Calculated properties

hexagonal La2O3 [P-3m1], N on O's site next to Sr on La's site, charge +3, spin 1/2, on the O site with 4 La at a mean 2.39 Å, about C1 symmetry, nucleus: La with 6 O at 2.36 to 2.60 Å and 1 N at 2.68 Å, 2.68 Å from the atom with the most spin, mean of 2 alike / r²SCAN on HSE06 geometries (remark: the isotropic part lacks core polarization) / ¹³⁹La isotropic hyperfine coupling constant -12.3 MHz / anisotropic HF constant b of ¹³⁹La (defined by A∥ = a + 2b) 1.25 MHz